First-principles data

r2SCAN+rVV10 predicts that melt-quenched amorphous In0.64Sn0.18Zn0.13Si0.05O1.55 (remark: a learned potential made the glass; this method failed its lab check; its conductivities tend to be low) has an Allen–Feldman thermal conductivity κAF at T = 100 K of 0.432 W/(m K), an Allen–Feldman thermal conductivity κAF at T = 150 K of 0.569 W/(m K), an Allen–Feldman thermal conductivity κAF at T = 200 K of 0.662 W/(m K), an Allen–Feldman thermal conductivity κAF at T = 250 K of 0.726 W/(m K), an Allen–Feldman thermal conductivity κAF at T = 400 K of 0.822 W/(m K) and an Allen–Feldman thermal conductivity κAF at T = 500 K of 0.851 W/(m K).
r2SCAN+rVV10 gives melt-quenched amorphous Ge0.23Sb0.11Se0.42S0.24 (remark: a learned potential made the glass; this method failed its lab check; its conductivities tend to be low) an Allen–Feldman thermal conductivity κAF at T = 600 K of 0.152 W/(m K).
r2SCAN+rVV10 gives melt-quenched amorphous Ta0.9Si0.1O2.45 (remark: a learned potential made the glass; this method failed its lab check; its conductivities tend to be low) an Allen–Feldman thermal conductivity κAF at T = 600 K of 0.784 W/(m K).
r2SCAN+rVV10 gives melt-quenched amorphous Ge0.29Sn0.27In0.23Zn0.21O1.675 (remark: a learned potential made the glass; this method failed its lab check; its conductivities tend to be low) an Allen–Feldman thermal conductivity κAF at T = 100 K of 0.408 W/(m K), an Allen–Feldman thermal conductivity κAF at T = 150 K of 0.531 W/(m K), an Allen–Feldman thermal conductivity κAF at T = 200 K of 0.613 W/(m K), an Allen–Feldman thermal conductivity κAF at T = 250 K of 0.670 W/(m K), an Allen–Feldman thermal conductivity κAF at T = 400 K of 0.758 W/(m K) and an Allen–Feldman thermal conductivity κAF at T = 500 K of 0.785 W/(m K).
r2SCAN+rVV10 predicts that melt-quenched amorphous Ta0.54Y0.29Zr0.17O2.125 (remark: a learned potential made the glass; this method failed its lab check; its conductivities tend to be low) has an Allen–Feldman thermal conductivity κAF at T = 100 K of 0.414 W/(m K), an Allen–Feldman thermal conductivity κAF at T = 150 K of 0.566 W/(m K), an Allen–Feldman thermal conductivity κAF at T = 200 K of 0.675 W/(m K), an Allen–Feldman thermal conductivity κAF at T = 250 K of 0.754 W/(m K), an Allen–Feldman thermal conductivity κAF at T = 400 K of 0.882 W/(m K) and an Allen–Feldman thermal conductivity κAF at T = 500 K of 0.922 W/(m K).
r2SCAN+rVV10 gives melt-quenched amorphous As–Te (40 at.% As and 60 at.% Te) (remark: a learned potential made the glass; this method failed its lab check; its conductivities tend to be low) an Allen–Feldman thermal conductivity κAF at T = 100 K of 0.122 W/(m K), an Allen–Feldman thermal conductivity κAF at T = 150 K of 0.127 W/(m K), an Allen–Feldman thermal conductivity κAF at T = 200 K of 0.128 W/(m K), an Allen–Feldman thermal conductivity κAF at T = 250 K of 0.129 W/(m K), an Allen–Feldman thermal conductivity κAF at T = 400 K of 0.130 W/(m K) and an Allen–Feldman thermal conductivity κAF at T = 500 K of 0.130 W/(m K).
r2SCAN+rVV10 predicts that amorphous Sb54Ge7Te25Se14 (remark: a learned potential made the glass; this method failed its lab check; its conductivities tend to be low) has an Allen–Feldman thermal conductivity κAF at T = 100 K of 0.151 W/(m K), an Allen–Feldman thermal conductivity κAF at T = 150 K of 0.157 W/(m K), an Allen–Feldman thermal conductivity κAF at T = 200 K of 0.160 W/(m K), an Allen–Feldman thermal conductivity κAF at T = 250 K of 0.161 W/(m K), an Allen–Feldman thermal conductivity κAF at T = 400 K of 0.162 W/(m K) and an Allen–Feldman thermal conductivity κAF at T = 500 K of 0.162 W/(m K).
r2SCAN+rVV10 predicts that melt-quenched amorphous As0.25Te0.15Se0.6 (remark: a learned potential made the glass; this method failed its lab check; its conductivities tend to be low) has an Allen–Feldman thermal conductivity κAF at T = 100 K of 0.133 W/(m K), an Allen–Feldman thermal conductivity κAF at T = 150 K of 0.139 W/(m K), an Allen–Feldman thermal conductivity κAF at T = 200 K of 0.142 W/(m K), an Allen–Feldman thermal conductivity κAF at T = 250 K of 0.143 W/(m K), an Allen–Feldman thermal conductivity κAF at T = 400 K of 0.145 W/(m K) and an Allen–Feldman thermal conductivity κAF at T = 500 K of 0.145 W/(m K).
r2SCAN+rVV10 gives amorphous In81Sn11Zn8 oxide (remark: a learned potential made the glass; this method failed its lab check; its conductivities tend to be low) an Allen–Feldman thermal conductivity κAF at T = 100 K of 0.448 W/(m K), an Allen–Feldman thermal conductivity κAF at T = 150 K of 0.586 W/(m K), an Allen–Feldman thermal conductivity κAF at T = 200 K of 0.680 W/(m K), an Allen–Feldman thermal conductivity κAF at T = 250 K of 0.744 W/(m K), an Allen–Feldman thermal conductivity κAF at T = 400 K of 0.841 W/(m K) and an Allen–Feldman thermal conductivity κAF at T = 500 K of 0.869 W/(m K).
r2SCAN+rVV10 predicts that melt-quenched amorphous Si–B–C (19 at.% Si, 28 at.% B and 53 at.% C, 2.455 g/cm3) (remark: a learned potential made the glass; this method failed its lab check; its conductivities tend to be low) has an Allen–Feldman thermal conductivity κAF at T = 100 K of 0.476 W/(m K), an Allen–Feldman thermal conductivity κAF at T = 150 K of 0.784 W/(m K), an Allen–Feldman thermal conductivity κAF at T = 200 K of 1.03 W/(m K), an Allen–Feldman thermal conductivity κAF at T = 250 K of 1.21 W/(m K), an Allen–Feldman thermal conductivity κAF at T = 400 K of 1.53 W/(m K) and an Allen–Feldman thermal conductivity κAF at T = 500 K of 1.63 W/(m K).
r2SCAN+rVV10 predicts that melt-quenched amorphous Si0.65Sr0.35O1.65 (remark: a learned potential made the glass; this method failed its lab check; its conductivities tend to be low) has an Allen–Feldman thermal conductivity κAF at T = 100 K of 0.364 W/(m K), an Allen–Feldman thermal conductivity κAF at T = 150 K of 0.469 W/(m K), an Allen–Feldman thermal conductivity κAF at T = 200 K of 0.540 W/(m K), an Allen–Feldman thermal conductivity κAF at T = 250 K of 0.591 W/(m K), an Allen–Feldman thermal conductivity κAF at T = 400 K of 0.685 W/(m K) and an Allen–Feldman thermal conductivity κAF at T = 500 K of 0.720 W/(m K).
r2SCAN+rVV10 predicts that melt-quenched amorphous Si0.72Ca0.28O1.72 (remark: a learned potential made the glass; this method failed its lab check; its conductivities tend to be low) has an Allen–Feldman thermal conductivity κAF at T = 600 K of 0.969 W/(m K).